Computed values

the gas-phase dissociative electron attachment e⁻ + YBr2(NH2) → YBr2 + NH2⁻ by CCSD(T)//ωB97X-D3(BJ) (remark: not checked against measurements) => thermochemical threshold E_th(0 K) 3.65 eV
CO⁺ + CoH(CO) + 2e⁻ fragmentation channel of gas-phase CoH(CO)2 under electron impact by ωB97M-V//ωB97X-D3(BJ) (remark: not checked against measurements) => thermochemical threshold E_th(0 K) 14.99 eV
gas-phase ion-pair formation e⁻ + CH2=CMeCOOMe → CH3C(CH2)CO2⁻ + CH3⁺ + e⁻, parent molecule: methyl methacrylate by CCSD(T)//ωB97X-D3(BJ) (remark: not checked against measurements) => thermochemical threshold E_th(0 K) 10.11 eV
gas-phase dissociative ionization e⁻ + SnMe2(vinyl) → SnMe(vinyl)⁺ + CH3 + 2 e⁻ by r2SCAN-D4//ωB97X-D3(BJ) (remark: not checked against measurements) => thermochemical threshold E_th(0 K) 9.11 eV
reaction RhCl(OH)(g) + e⁻ → RhCl⁺(g) + OH(g) + 2e⁻ by B2GP-PLYP-D3(BJ)//ωB97X-D3(BJ) (remark: not checked against measurements) => thermochemical threshold E_th(0 K) 11.99 eV
the gas-phase ion-pair formation e⁻ + CMe4 → CH2tBu⁺ (rearranged) + H⁻ + e⁻, parent molecule: neopentane by ωB97M-V//ωB97X-D3(BJ) (remark: not checked against measurements) => thermochemical threshold E_th(0 K) 9.95 eV
the gas-phase ion-pair formation e⁻ + GeH2(NCMe) → GeH(NCMe)⁺ + H⁻ + e⁻, NCMe: acetonitrile by B2GP-PLYP-D3(BJ)//ωB97X-D3(BJ) (remark: not checked against measurements) => thermochemical threshold E_th(0 K) 8.41 eV
dissociative electron attachment to gas-phase C2HF5 forming CHF2⁻ and CF3, parent molecule: pentafluoroethane by B2GP-PLYP-D3(BJ)//ωB97X-D3(BJ) (remark: not checked against measurements) => thermochemical threshold E_th(0 K) 3.34 eV
gas-phase EI fragmentation Rh(OAc) + e⁻ → [OAc]⁺ (rearrangement ion) + Rh + 2e⁻ by PBE0-D3(BJ)//ωB97X-D3(BJ) (remark: not checked against measurements; a ground state's spin is unsure; an atom's spin-orbit lowering may be too small) => thermochemical threshold E_th(0 K) 11.26 eV
gas-phase dissociative electron attachment e⁻ + Hf(OMe)4(CO) → Hf(OMe)3(CO)⁻ + OCH3 by PBE0-D3(BJ)//ωB97X-D3(BJ) (remark: not checked against measurements) => thermochemical threshold E_th(0 K) 3.27 eV
gas-phase dissociative ionization e⁻ + NbEtCl4 → NbCl4 + C2H5⁺ + 2 e⁻ by B2GP-PLYP-D3(BJ)//ωB97X-D3(BJ) (remark: not checked against measurements) => thermochemical threshold E_th(0 K) 9.76 eV
the gas-phase dissociative ionization e⁻ + GaO2 → GaO + O⁺ + 2 e⁻ by PBE0-D3(BJ)//ωB97X-D3(BJ) (remark: not checked against measurements) => thermochemical threshold E_th(0 K) 16.85 eV
e + SOCl2 → O + SCl2+ + 2e (dissociative ionization, gas phase) by PBE0-D3(BJ)//ωB97X-D3(BJ) (remark: not checked against measurements) => thermochemical threshold E_th(0 K) 13.68 eV
gas-phase dissociative electron attachment e⁻ + TiF4(NHMe2) → TiF3(NHMe2)⁻ + F by ωB97M-V//ωB97X-D3(BJ) (remark: not checked against measurements; a ground state's spin is unsure; spin-contaminated) => thermochemical threshold E_th(0 K) 5.23 eV
the gas-phase dissociative ionization e⁻ + GeMe2I → GeMe2 + I⁺ + 2 e⁻ by PBE0-D3(BJ)//ωB97X-D3(BJ) (remark: not checked against measurements; a structure keeps a stray imaginary mode) => thermochemical threshold E_th(0 K) 12.45 eV
the gas-phase dissociative ionization e⁻ + Si(SiH3)Cl → SiCl + SiH3⁺ + 2 e⁻ by PBE0-D3(BJ)//ωB97X-D3(BJ) (remark: not checked against measurements) => thermochemical threshold E_th(0 K) 10.60 eV